Calculated properties

According to RPBE//rev-vdW-DF2, TiCpCl2 adsorbed on Si/Ti-terminated C54-TiSi2(131) (axes a < b < c) (remark: the same calculation in rev-vdW-DF2 missed its lab check) has a formation energy (reference phases: Ti(s), CH₄(g), HCl(g), H₂(g)) of 1.07 eV. According to optB88-vdW//rev-vdW-DF2, cyclo[CH2CH2CHCHCH] adsorbed on Al/Sc-terminated Al3Sc(111) (remark: the same calculation in rev-vdW-DF2 missed its lab check) has a formation energy with CH₄(g) and H₂(g) as reference states of 4.52 eV. At the RPBE//rev-vdW-DF2 level, AlH(CH3) adsorbed on Al-terminated θ-CuAl2(001) precovered with 2.2 acac per nm² (1.83 nm² cell, acac: acetylacetonate) (remark: the same calculation in rev-vdW-DF2 missed its lab check on clean surfaces; the surface itself rearranges; the layer has a lower arrangement that the search missed) shows an E_f relative to Al(s) and CH₄(g) of 0.72 eV. At the DFT-HSE06 level, an interstitial N₂ in amorphous InGaZnO_x (In:Ga:Zn = 1:1:4) (E_F = E_CBM, with respect to N₂(g), site bordering a void, geometry at charge 0: N₂ molecule, both N atoms without metal bonds) (remark: a learned potential made the glass; not checked against measurements; without dispersion; one site in one model) shows an energy required to form the defect in charge state 0 of 0.67 eV. At the DFT-r2SCAN level, O vacancy near the amorphous HfO₂/amorphous InGa₃Zn₂O₈ interface (a-HfO₂ side, 5.5 Å from interface 2, site with 4 Hf nearest neighbors, Fermi level at the valence band maximum of a-InGa₃Zn₂O₈, O₂ molecule reference) (remark: one site in one model; not checked against measurements) shows a formation energy of the +1 charge state of 3.59 eV and a formation energy of the 0 charge state of 6.40 eV. According to rev-vdW-DF2, Al(CH₃) on Al/Ni-terminated NiAl(110) with 12.8 preadsorbed Al atoms/nm² (supercell area of 0.94 nm²) (remark: this method missed its lab check on clean surfaces) has a formation energy referenced to solid Al and gas-phase CH₄ and H₂ of 0.04 eV and a change in adsorption energy relative to the clean surface (positive = weaker binding) of 0.35 eV. According to DFT-HSE06, amorphous gallium zinc oxide (Ga:Zn = 1:5 in atomic ratio) with interstitial fluorine (site where it relaxes to a fluoride ion in the -1 charge state, d(F–Zn) = 1.98, 2.14, 2.49 Å, E_F = E_C, μ_F = ½E(F₂)) (remark: a learned potential made the glass; not checked against measurements; one site in one model) has an energy required to form the defect in charge state -1 of -3.61 eV. At the r2SCAN+rVV10//rev-vdW-DF2 level, SiHCl₂ on Si-terminated h-MoSi₂(10-11) (remark: the same calculation in rev-vdW-DF2 missed its lab check; some starts fell apart, so it may be short-lived) shows a ΔE_form with HCl, SiH₄ and H₂ gases as the energy reference of -2.35 eV. According to DD-PBE0, two H at a single O vacancy site in amorphous In Ga oxide with In and Ga in the atomic ratio 2:1 (average over sites, Fermi energy at the conduction band bottom, with respect to ½O₂ and ½H₂) (remark: a learned potential made the glass; not checked against measurements) has an energy required to form the defect in charge state +2 of 2.95 eV and an energy required to form the defect in charge state 0 of 4.05 eV. According to optB88-vdW//rev-vdW-DF2, CH₃C(O)NCH on the (111) surface of nickel (remark: the same calculation in rev-vdW-DF2 missed its lab check) has an E_f (vs. CH₄(g), NH₃(g), H₂O(g), H₂(g)) of 3.29 eV. According to r2SCAN+rVV10//rev-vdW-DF2, Mo(OH)Cl₄ on the (321) surface of molybdenum (remark: the same calculation in rev-vdW-DF2 missed its lab check; some starts fell apart, so it may be short-lived) has a formation energy (reference phases: Mo(s), HCl(g), H₂O(g), H₂(g)) of -8.09 eV. At the RPBE//rev-vdW-DF2 level, CH₃C(O)NCH on the (111) surface of copper (remark: the same calculation in rev-vdW-DF2 missed its lab check) shows an E_f (vs. CH₄(g), NH₃(g), H₂O(g), H₂(g)) of 6.14 eV. According to optB88-vdW//rev-vdW-DF2, SiClI₂ on Si-terminated TaSi₂(10-12) (remark: the same calculation in rev-vdW-DF2 missed its lab check) has an E_f (vs. HCl(g), SiH₄(g), HI(g), H₂(g)) of -3.55 eV. According to DFT-r2SCAN, O interstitial in amorphous In-Ga-Zn-O (In:Ga:Zn = 1:1:2) (at a site where it rests at charge 0 as a peroxide ion, with O bonded to Ga at 1.97 Å, Ga at 2.05 Å, and O bonded to Ga at 1.92 Å, Zn at 1.95 Å, Fermi level at the conduction band minimum, against ½O2) (remark: a learned potential made the glass; not checked against measurements, and a related check on crystals missed; a single hole may be bound too weakly; one site in one model; includes a lasting rearrangement of the glass) has an energy required to form the defect in charge state -1 of 0.21 eV. At the r2SCAN+rVV10//rev-vdW-DF2 level, Al/Ir-terminated IrAl(110) with adsorbed CH₃CC (remark: the same calculation in rev-vdW-DF2 missed its lab check) shows a formation energy with CH₄(g) and H₂(g) as reference states of 3.49 eV. At the RPBE//rev-vdW-DF2 level, Ru(CH3C(O)CHC(CH2)O)(acac)2 adsorbed on Ru(0001) precovered with 15.7 Si per nm² (1.59 nm² cell, acac: acetylacetonate) (remark: the same calculation in rev-vdW-DF2 missed its lab check on clean surfaces; the search may have missed a lower arrangement of the layer) shows a formation energy (reference phases: Ru(s), CH₄(g), H₂O(g), H₂(g)) of 20.57 eV. At the rev-vdW-DF2 level, Al(N(CH3)2)(acac) adsorbed on Al/Rh-terminated RhAl(110) (acac: acetylacetonate) (remark: this method missed its lab check) shows a ΔE_f (vs. Al(s), CH₄(g), H₂O(g), NH₃(g), H₂(g)) of 2.78 eV. According to DFT-r2SCAN, O vacancy near the amorphous HfO₂/amorphous SiO₂ interface (2.7 Å into a-HfO₂ from interface 1, 3 Hf neighbors, E_F = E_VBM(a-HfO₂), O₂ molecule reference) (remark: one site in one model; not converged with the cell's size; not checked against measurements) has a formation energy of the +1 charge state of 3.18 eV. According to r2SCAN+rVV10//rev-vdW-DF2, a single Ir adatom on Ir(211) with O preadsorbed at 11.0 × 10¹⁴ atoms/cm² (supercell area of 1.09 nm²) (remark: the same calculation in rev-vdW-DF2 missed its lab check on clean surfaces; the layer rearranges into a higher form than its reference, and a lower one may exist; an adsorbed state may be short-lived; the search may have missed a lower arrangement of the layer) has a formation energy relative to Ir(s) of 1.46 eV and a change in adsorption energy relative to the clean surface (positive = weaker binding) of 0.95 eV. At the optB88-vdW//rev-vdW-DF2 level, O/CoSi(100) (Co/Si termination, Si precoverage 13.7 nm⁻²) (supercell area of 1.17 nm²) (remark: the same calculation in rev-vdW-DF2 missed its lab check on clean surfaces) shows a formation energy with H₂O(g) and H₂(g) as reference states of -1.63 eV and a change in adsorption energy relative to the clean surface (positive = weaker binding) of -1.06 eV. At the DFT-HSE06 level, an interstitial N₂ in amorphous InGaZnO_x (In:Ga:Zn = 10:1:1) (at a site beside a void where it rests at charge 0 as an N2 molecule, with N bonded to Zn at 2.47 Å, and N bonded to In at 2.63 Å, Fermi level at the conduction band minimum, against N2 gas) (remark: a learned potential made the glass; not checked against measurements; without dispersion; one site in one model) shows an energy required to form the defect in charge state 0 of 1.21 eV. At the HSE06 (relaxed in HSE06) level, F interstitial defect in amorphous InGaZnO₄ (site of a twofold-coordinated fluoride anion at charge -1, F–Ga and F–Zn distances of 1.99 and 2.32 Å respectively, Fermi energy at the conduction band edge, with respect to ½F₂) (remark: a learned potential made the glass; not checked against measurements; one site in one model) shows an energy required to form the defect in charge state -1 of -3.27 eV. At the rev-vdW-DF2 level, CHC(CH)NCH on Si-terminated CoSi₂(111) (remark: this method missed its lab check) shows a ΔE_form with CH₄, NH₃ and H₂ gases as the energy reference of 5.92 eV. At the rev-vdW-DF2 level, Ni(CH₃N(CH₂)CH₂CH₂N(CH₃)CH₃) adsorbed on Ni/Si-terminated NiSi(111) (remark: this method missed its lab check) shows a formation energy (reference phases: Ni(s), CH₄(g), NH₃(g), H₂(g)) of 3.35 eV.